Task: estimate the HSE06-D3//r²SCAN+rVV10 result for Ti(OMe)4 adsorbed on Si0.5Ge0.5(100)-(2×1), with one H on each dimer atom (undissociated, 0.82 molecules/nm²) (remark: not checked against measurements; one random arrangement of the alloy; counts from the monomer, though the vapour can be largely dimers).
Answer: adsorption energy (negative if bound) -0.68 eV

Task: estimate the RPBE on rescaled r²SCAN geometries result for the substitutional-interstitial Ti-C pair (Ti on the Ru site) in hexagonal Ru in P63/mmc (96-site supercell, pair separation 3.34 Å, 3 common host neighbors, C coordinated by 6 Ru) (remark: not checked against measurements).
Answer: binding energy E_b (positive values indicate an attractive interaction) 0.145 eV

Q: What does transition-state theory on HSE06-D3(BJ)//r²SCAN+rVV10 give for the reaction O-H* + O-TiCl3* → (O)2TiCl2* + HCl (later ligand exchange; following O-H* + TiCl4 → O-TiCl3* + HCl; the grafted Ti is bonded to one O and two OH of the surface) on hydroxylated α-Al2O3(0001), with 15.3 bridging OH per nm² (1.37 nm² cell) (remark: r2SCAN+rVV10 missed its lab check on barriers; the products lie above the transition state)?
A: The base-10 logarithm of the barrier-crossing rate constant in s⁻¹ at 100 °C is -0.3, the base-10 logarithm of the barrier-crossing rate constant in s⁻¹ at 200 °C is 2.5, the base-10 logarithm of the barrier-crossing rate constant in s⁻¹ at 300 °C is 4.3 and the base-10 logarithm of the barrier-crossing rate constant in s⁻¹ at 400 °C is 5.6.

Q: What does r²SCAN + transition-state theory with a kT/h prefactor give for regular In-O bond near the a-HfO2/a-In2O3 interface (0.5 Å into the amorphous In2O3 from interface 1, total charge 0, reaction: among the atoms of In-O + H2, a step that breaks In-O, In-O, In-O, In-O, In-O, In-O and H-H and forms In-O, In-O, In-O, In-H, In-H, In-O, In-O, In-O and O-H) (remark: one path at one site in one model; a more direct path may be much lower; not checked against measurements)?
A: The base-10 logarithm of the zero-point-corrected forward rate in s⁻¹ at 125 °C is 2.7, the base-10 logarithm of the zero-point-corrected forward rate in s⁻¹ at 400 °C is 7.1, the decadic logarithm of the ZPVE-corrected rate constant of the reverse reaction in s⁻¹ at 125 °C is -5.2 and the decadic logarithm of the ZPVE-corrected rate constant of the reverse reaction in s⁻¹ at 400 °C is 2.4.

Q: What does HSE06 on r²SCAN geometries give for an extra Sb atom in porous organosilicate glass (SiCOH) with two methyl groups to three Si (charge +1, Fermi level at mid-gap, mean over cells' lowest sites) (remark: not checked against measurements; the glass is a bond-switching model)?
A: The solution energy referenced to the isolated Sb atom is 0.09 eV.

Task: estimate the r²SCAN + transition-state theory with r²SCAN vibrations result for substitutional Al on the Os sublattice paired with a single Os vacancy in tetragonal Al3Os2 in I4/mmm (remark: this method missed its lab check on diffusion in compounds; a lower path may exist; uses lower magnetic states in which it wasn't relaxed).
Answer: log10(D_defect,c / cm² s⁻¹) at 300 °C -28.8

Task: estimate the GGA-PBEsol result for lutetium-doped Al0.67Sc0.33N, hexagonal BN-like polymorph with planarity enforced, 8.33% cation-site doping (unstressed, disorder represented by a single Al28Sc16Lu4N48 quasirandom cell) (remark: not checked against measurements).
Answer: a 3.481 Å and lattice parameter c 4.337 Å

Task: estimate the DFT-LDA result for KTaO3 perovskite (+2% biaxial strain in the (001) film plane, Amm2 symmetry, axes of the pseudocubic cell with a ≤ b) (remark: not checked against measurements).
Answer: lattice constant a 4.036 Å, length of lattice vector b 4.036 Å, c 3.923 Å, V_cell/Z 63.91 Å³ and ⟨B–X–B⟩ angle (B = octahedral cation, X = bridging anion) 174.3 degrees

Q: What does r²SCAN+rVV10 give for a free-standing (-111) film of 8 cation layers cut from monoclinic (P21/c) Hf0.5Zr0.5O2 (Hf and Zr in alternate planes, with 4 × (O replaced by 2 F) on each face per 44 Å² cell) (remark: not checked against measurements)?
A: The interlayer spacing between cation layers 7 and 8 (numbered from the surface with the higher vacuum level) is 3.305 Å.

Task: estimate the scalar-relativistic r²SCAN result for a pair of neutral N and Cd atoms in vacuum (lowest state found, E(AB) − E(A) − E(B)) (remark: not checked against measurements).
Answer: two-body interaction energy at 0.45 Å separation 943.6 eV, two-body interaction energy at 0.5 Å separation 699.9 eV, two-body interaction energy at 0.6 Å separation 386.8 eV, two-body interaction energy at 0.7 Å separation 220.4 eV, two-body interaction energy at 0.8 Å separation 131.2 eV and two-body interaction energy at 0.9 Å separation 80.98 eV

Q: What does transition-state theory on optB88-vdW//r²SCAN+rVV10 (no better than guessing on published processes) give for the initial uptake of RuO4 after the inhibitor 1-hexyne (100 Pa; a full layer wherever it stays) on Cu(111) (bare) versus SiOCH, represented by methylated amorphous SiO2 with 2.8 Si–CH3 and 1.4 OH per nm² (p_precursor = 10 Pa) (remark: r2SCAN+rVV10 missed its lab check on sticking probabilities; first steps on ideal surfaces, not a film's selectivity; one patch of a glass that a learned potential made; the limits are for a further step that takes 1 s or no time; the slab may have a lower form; this approach missed its lab check on selectivity; uptake on Cu(111) is rough; uptake on SiOCH may be too low)?
A: The lower bound on the uptake rate on Cu(111) relative to that on SiOCH at 350 °C, as log10 is 2.1 and the upper bound for the uptake rate on Cu(111) relative to that on SiOCH, as log10, at 350 °C is 3.8.

Q: What does ωB97M(2)//PBE0-D3(BJ) give for the gas-phase reaction SnMe3(NHiPr) → SnHMe3 + HN=CMe2 (remark: not checked against measurements)?
A: The 298 K reaction enthalpy is 80.6 kJ mol⁻¹.

Task: estimate the r²SCAN + T-matrix and Boltzmann transport result for a silicon substitutional on indium (Si_In) in zinc-blende InAs in F-43m (charge +1, defect conc. 1E20 cm-3, w/o free-carrier scattering) (remark: this method missed its lab check on dopants that give free carriers; the defect's scattering is probably a little low; the host's gap nearly or wholly closes in this functional).
Answer: suppression of the phonon thermal conductivity at 300 K 29 % and additional thermal resistivity at 300 K 17 m K/kW

Q: What does harmonic transition-state theory on r²SCAN+rVV10//rev-vdW-DF2 give for AlI* → Al* + I* on Mo(111) (remark: the same calculation in rev-vdW-DF2 missed its lab check on barriers; the saddle is mainly another motion than the bond's breaking)?
A: The base-10 logarithm of the forward reaction rate constant in s⁻¹ at 200 °C is 11.8, the base-10 logarithm of the forward reaction rate constant in s⁻¹ at 300 °C is 11.9, the base-10 logarithm of the forward reaction rate constant in s⁻¹ at 400 °C is 12.0, the log10 of the reverse rate coefficient in s⁻¹ per surface site at 300 °C, for unit coverages of the reacting species is 4.7 and the common logarithm of the reaction probability per molecule striking the surface from the gas at 300 °C is 0.0.

Q: What does r²SCAN with HSE06 band edges give for a strontium substitutional on tin (Sr_Sn) in ordered inverse spinel SnZn2O4 in P4122 (at the chemical-potential limit giving the lowest formation energy, Δμ(Sr) = -5.67 eV, Δμ(Sn) = -3.41 eV (elemental references)) (remark: not checked against measurements)?
A: The energy of formation for net charge 0 with the electron chemical potential at the VBM is 5.52 eV, the energy of formation for net charge -2 with the electron chemical potential at the VBM is 7.96 eV and the formation energy for E_F in the middle of the band gap is 4.69 eV.

Task: estimate the RPBE result for a substitutional chlorine dopant (Cl_Ag) in cubic Ag in Fm-3m (remark: not checked against measurements).
Answer: formation energy relative to the most stable Cl site 0.00 eV